We ran r²SCAN+U on tetragonal calcium cobalt iron fluoride CaCoFeF₆ [P4₂nm] and found that its hole mass (along c) is 35 m_e. We ran r²SCAN+rVV10 on orthorhombic BaPd₃Bi intermetallic [Imma] and found that its nearest neighbours (Pd–Bi) is 2.68 Å, its nearest neighbours (Pd–Pd) is 2.76 Å and its nearest neighbours (Ba–Pd) is 3.34 Å. We ran r²SCAN on Rb2Cr2UO10 [P-1] and found that its elastic constant (C44) is 13.5 GPa, its elastic constant (C55) is 7.6 GPa, its elastic constant (C66) is 11.8 GPa, its elastic constant (C14) is -0.2 GPa, its elastic constant (C15) is -0.4 GPa and its elastic constant (C16) is -5.0 GPa. We ran r²SCAN on the 193Ir Mössbauer spectrum of InIr4Se8 [F-43m] and found that its isomer shift against Ir metal (Ir) is -0.56 mm/s. We ran r²SCAN on orthorhombic La₂Mg₅Ag₃ intermetallic [Cmc2₁] and found that its mean Bader basin volume (La) is 26.8 Å³, its mean Bader basin volume (Mg) is 11.1 Å³ and its mean Bader basin volume (Ag) is 43.3 Å³. When tetragonal ThGeTe [I4/mmm] is calculated with r²SCAN+rVV10, the mean Bader basin volume (Th) is 22.6 Å³, the mean Bader basin volume (Ge) is 24.5 Å³ and the mean Bader basin volume (Te) is 34.1 Å³. When triclinic C₁₀H₁₄N₃NaO₅S [P1̄] is calculated with r²SCAN+rVV10, the elastic constant (C45) is 7.7 GPa, the elastic constant (C46) is -1.0 GPa and the elastic constant (C56) is -4.8 GPa. We ran r²SCAN on tetragonal francium technetium oxide Fr₄TcO₅ [I4] and found that its sizes of spin moments (with spin-orbit coupling, Tc) is 0.44 μB and its net spin moment (with spin-orbit coupling) is 1.00 μB per formula unit.